Calculated properties

Within rMS-RPBEl, NbTaHf (space group P3m1) is found to have a DOS within ~0.4 eV of EF of 1.283 states/eV per atom. Al replacing B (Al_B) in Ga2SrB2O7 (space group R32) (sublattice concentration 1/8) was studied in DFT (r2SCAN), where its substitution energy equals 0.30 eV. Within mBEEF, MoLa4SeS2Te8 (space group Cm) is found to have a net magnetization of 0.10 μB per atom. Within DFT (r2SCAN), a neutral Hf vacancy in HfRu2FeC (space group P4/mmm) (30-atom cell) is found to have a DOS within ~0.4 eV of EF of 0.587 states/eV per atom, a spin polarization near the Fermi level of -22.79 %, a total spin magnetic moment of the cell of 15.6 μB and a largest atomic spin magnetic moment of 2.479 μB.